First-principles data

Task: estimate the r²SCAN result for Ge on Cu's site at the top of the slip by 1/2[1-10] on (110) in Cu in Fm-3m (remark: not checked against measurements).
Answer: segregation energy at the site closest to the fault plane (negative = bound) -0.223 eV

Q: What does HSE06 on r²SCAN geometries give for substitutional Zn on the Al site at the (10-10) IDB* in AlN (aluminum nitride) in #186 (in the q = -1 charge state) (remark: not checked against measurements)?
A: The segregation energy at the site closest to the fault plane (negative = bound) is -0.048 eV.

Task: estimate the RPBE on rescaled rev-vdW-DF2 geometries result for S substituting for one Si atom at a depth of 3.0 Å in Co/Si-terminated CoSi(100) (remark: the same calculation in rev-vdW-DF2 missed its lab check on pure metals).
Answer: segregation energy E_seg with respect to the same type of site at a depth of 4.4 Å (negative if this site is favoured) -0.20 eV

Task: estimate the r²SCAN result for Li_i at the (0001) single Shockley SF (3,1) in SiC (silicon carbide) in #186 (polytype 4H, Zhdanov numbers along the outward normal of the Si face, net charge +1) (remark: not checked against measurements).
Answer: ΔE_seg (most stable site in or adjacent to the polar fault vs. the side where the guest is lower in energy, < 0 if bound) 0.011 eV

Q: What does PBEsol on r²SCAN geometries give for Ag-site Bi at the energy barrier top for 1/6[11-2] shear on (111) in Ag (elemental silver) in #225 (remark: not checked against measurements)?
A: The segregation energy at the site closest to the fault plane (negative = bound) is -0.126 eV.

Task: estimate the r²SCAN result for Be on Ru's site at the coherent twin boundary on (111) in Ru in Fm-3m (remark: not checked against measurements; the reference site may not be converged).
Answer: segregation energy at the site closest to the fault plane (negative = bound) -0.061 eV and E_seg at the most stable site near the fault, negative for binding -0.075 eV

Task: estimate the BEEF-vdW on rescaled rev-vdW-DF2 geometries result for In_Si in δ-Ni2Si(100) (Ni termination, depth 0.6 Å) (c > a > b cell setting, In does not stay on the site when relaxed) (remark: the same calculation in rev-vdW-DF2 missed its lab check on pure metals; run without spin, though it may be magnetic).
Answer: segregation energy E_seg with respect to the same type of site at a depth of 3.5 Å (negative if this site is favoured) -1.08 eV

Q: What does rev-vdW-DF2 give for the Si-terminated IrSi(011) surface with one Si atom at 2.7 Å depth replaced by Mo (axes chosen so that b < a < c) (remark: this method missed its lab check on pure metals; a whole plane shifted sideways, so it may depend on the slab's size; reference state: a whole plane shifted sideways, so it may depend on the slab's size)?
A: The segregation energy E_seg with respect to the same type of site at a depth of 4.5 Å (negative if this site is favoured) is -0.12 eV.

Task: estimate the HSE06 on r²SCAN geometries (VASP) result for Se on Si's site at the coherent twin boundary on (111) in Si in Fd-3m (charge 0) (remark: not checked against measurements).
Answer: segregation energy at the site closest to the fault plane (negative = bound) 0.027 eV and E_seg at the most stable site near the fault, negative for binding -0.146 eV

Task: estimate the r²SCAN result for Ge substituting for N at an intrinsic stacking fault (ISF) on (111) in GaN (gallium(III) nitride) in #216 (in the q = -1 charge state) (remark: not checked against measurements).
Answer: dopant segregation energy at the site closest to the fault plane, taken from the side of the polar fault with the lower dopant energy, negative values meaning segregation is favored 0.199 eV and dopant segregation energy at the most favorable site near the fault, taken from the side of the polar fault with the lower dopant energy, negative values meaning segregation is favored 0.060 eV

Task: estimate the PBEsol on r²SCAN geometries result for Mn on Ti's site at the I2 stacking fault on (0001) in Ti in P63/mmc (remark: not checked against measurements).
Answer: segregation energy at the site closest to the fault plane (negative = bound) -0.038 eV and E_seg at the most stable site near the fault, negative for binding -0.097 eV

Task: estimate the RPBE on r²SCAN geometries result for Hf substituting for Al at the (110) antiphase boundary in NiAl (nickel monoaluminide) in #221 (1/2[1-11] shift, after a sideways translation away from the ideal geometry) (remark: not checked against measurements).
Answer: segregation energy at the site closest to the fault plane (negative = bound) -0.157 eV

Q: What does PBEsol on r²SCAN geometries give for Pb solute atom at an Zr lattice site near the I2 SF on (0001) of Zr (zirconium) in #194 (remark: not checked against measurements)?
A: The segregation energy at the site closest to the fault plane (negative = bound) is -0.258 eV.

Task: estimate the r²SCAN result for Pt-site Cd at the energy barrier top for 1/6[11-2] shear on (111) in Pt (platinum) in #225 (remark: not checked against measurements).
Answer: segregation energy at the site closest to the fault plane (negative = bound) -0.106 eV and change in fault energy per 1% of sites, estimated for a dilute random solid solution -7.0 mJ/m²

Task: estimate the PBEsol on r²SCAN geometries result for Re on Ta's site at the top of the slip by 1/2[1-11] on (110) in Ta in Im-3m (remark: not checked against measurements).
Answer: segregation energy at the site closest to the fault plane (negative = bound) 0.339 eV and E_seg at the most stable site near the fault, negative for binding 0.004 eV

Q: What does r²SCAN give for V replacing Au at the peak of the γ-surface path for a 1/6[11-2] displacement on (111) in Au (gold) in #225 (remark: not checked against measurements)?
A: The segregation energy at the site closest to the fault plane (negative = bound) is 0.105 eV, the E_seg at the most stable site near the fault, negative for binding is 0.005 eV and the change in fault energy per 1% of sites, estimated for a dilute random solid solution is 4.3 mJ/m².

Q: What does r²SCAN give for Ru on Ir's site at the intrinsic stacking fault on (111) in Ir in Fm-3m (remark: not checked against measurements)?
A: The segregation energy at the site closest to the fault plane (negative = bound) is -0.080 eV.

Task: estimate the HSE06 on r²SCAN geometries (VASP) result for Sc substituting for Ga at an intrinsic stacking fault (ISF) on (111) in GaAs (gallium(III) arsenide) in #216 (in the q = 0 charge state) (remark: not checked against measurements).
Answer: segregation energy at the site closest to the fault plane (negative = bound) -0.111 eV

Q: What does HSE06 on r²SCAN geometries (VASP) give for interstitial Pt at the extrinsic stacking fault on (111) in Ge in Fd-3m (charge 0) (remark: not checked against measurements)?
A: The E_seg at the lowest-energy site in or beside the fault (negative means bound) is -0.154 eV.

Q: What does r²SCAN give for Fe substituting for In at the (110) antiphase boundary in InAs (indium(III) arsenide) in #216 (translated along the interface relative to the ideal geometry, total charge 0) (remark: not checked against measurements; the reference site may not be converged)?
A: The segregation energy at the site closest to the fault plane (negative = bound) is 0.137 eV and the E_seg at the most stable site near the fault, negative for binding is -0.025 eV.

Q: What does PBEsol on rescaled r²SCAN geometries (VASP) give for Ni on Al's site at the coherent twin boundary on (111) in Al in Fm-3m (remark: not checked against measurements)?
A: The segregation energy at the site closest to the fault plane (negative = bound) is 0.032 eV and the E_seg at the most stable site near the fault, negative for binding is -0.021 eV.

Task: estimate the r²SCAN result for Ca on Mo's site at the top of the slip by 1/2[11-1] on (112) in Mo in Im-3m (remark: not checked against measurements; the reference site may not be converged).
Answer: segregation energy at the site closest to the fault plane (negative = bound) -1.024 eV

Task: estimate the r²SCAN result for Mg substituting for Al at the (110) antiphase boundary in RuAl (ruthenium aluminide) in #221 (1/2[1-11] shift, after a sideways translation away from the ideal geometry) (remark: not checked against measurements).
Answer: segregation energy at the site closest to the fault plane (negative = bound) -0.489 eV

Task: estimate the r²SCAN result for Si solute atom at an In lattice site near the I1 SF on (0001) of InN (indium(III) nitride) in #186 (in the q = +1 charge state) (remark: not checked against measurements).
Answer: dopant segregation energy at the site closest to the fault plane, taken from the side of the polar fault with the lower dopant energy, negative values meaning segregation is favored 0.033 eV and dopant segregation energy at the most favorable site near the fault, taken from the side of the polar fault with the lower dopant energy, negative values meaning segregation is favored 0.002 eV